- InGa2PAs2 in P3m1, (11-20) surface, 8.2 Å film: PBE0 ionisation energy 5.82 eV
- BiSb₃Te₆, 2D slab: HSE06@PBE ionisation energy 4.99 eV